DFT results

DFT (r2SCAN) predicts that SrRhZn₂Ga [No. 123] has a colour CIELAB (L*) of 70, a colour CIELAB (a*) of 1, a colour CIELAB (b*) of -6 and a colour CIELAB (C*) of 6.
DFT (r2SCAN) predicts that Ca₅Ir₁₉P₁₂ [No. 189] has a colour CIELAB (L*) of 74, a colour CIELAB (a*) of -3, a colour CIELAB (b*) of 2 and a colour CIELAB (C*) of 3.
DFT (r2SCAN) gives Mg₅HfIr₆ [No. 65] a colour CIELAB (L*) of 77, a colour CIELAB (a*) of -1, a colour CIELAB (b*) of 2 and a colour CIELAB (C*) of 2.
DFT (r2SCAN) predicts that AgAu₇Ga₃ [No. 12] has a colour CIELAB (L*) of 89, a colour CIELAB (a*) of 0.00, a colour CIELAB (b*) of 5 and a colour CIELAB (C*) of 5.
DFT (r2SCAN) gives Ca₂PdCu₃Ge₄ [No. 115] a colour CIELAB (L*) of 85, a colour CIELAB (a*) of -4, a colour CIELAB (b*) of 27 and a colour CIELAB (C*) of 27.
DFT (r2SCAN) predicts that SrPd₃AuIn [No. 187] has a colour CIELAB (L*) of 80, a colour CIELAB (a*) of -1, a colour CIELAB (b*) of 4 and a colour CIELAB (C*) of 4.
DFT (r2SCAN) gives LaPtCu₂ [No. 160] a colour CIELAB (L*) of 78, a colour CIELAB (a*) of 2, a colour CIELAB (b*) of 4 and a colour CIELAB (C*) of 5.
DFT (r2SCAN) predicts that ZrNi₃Ga₂ [No. 194] has a colour CIELAB (L*) of 75, a colour CIELAB (a*) of 1, a colour CIELAB (b*) of 2 and a colour CIELAB (C*) of 3.
DFT (r2SCAN) gives BaAuIn₂Al [No. 107] a colour CIELAB (L*) of 79, a colour CIELAB (a*) of 5, a colour CIELAB (b*) of 2 and a colour CIELAB (C*) of 5.
DFT (r2SCAN) predicts that Sc₂Rh₅ZnB₂ [No. 127] has a colour CIELAB (L*) of 76, a colour CIELAB (a*) of -2, a colour CIELAB (b*) of 4 and a colour CIELAB (C*) of 4.
DFT (r2SCAN) gives FeCo₅ [No. 65] a colour CIELAB (L*) of 76, a colour CIELAB (a*) of -1, a colour CIELAB (b*) of -3 and a colour CIELAB (C*) of 3.
DFT (r2SCAN) predicts that SrPt₂InSn [No. 11] has a colour CIELAB (L*) of 84, a colour CIELAB (a*) of -3, a colour CIELAB (b*) of 12 and a colour CIELAB (C*) of 13.